Computed values

crystal & system & theory & remark & result \\
\hline
pristine Ru(0001) & surface Ru atom (bonded to 9 Ru, and to C of the adsorbate; level with the adsorbate-free surface's top heavy atom; one of 3 alike) beside reacted AlMe2(OiPr) (split into C4H10AlO (on Ru) and CH3 (on Ru)), coverage 0.99 per nm² & PBEsol ΔSCF on r²SCAN+rVV10 geometries & its lab check passed, but had no case like this; other products may be lower & core-level Ru 3d5/2 binding energy (from the Fermi level, calibrated to one measured line) 279.81 eV; core-level Ru 3d5/2 binding-energy shift (relative to the substrate's own line) -0.18 eV \\
pristine RuAl (110) facet & surface Ru atom (bonded to H, 6 Al and 4 Ru; level with the adsorbate-free surface's top heavy atom) beside reacted SiH2 (split into SiH (on Ru) and H (on Ru)), coverage 1.00 per nm² & RPBE ΔSCF on r²SCAN+rVV10 geometries & its lab check passed, but had no case like this; its calibration, in a metal, may not carry over; other products may be lower & core-level Ru 3d5/2 binding energy (from the Fermi level, calibrated to one measured line) 278.64 eV \\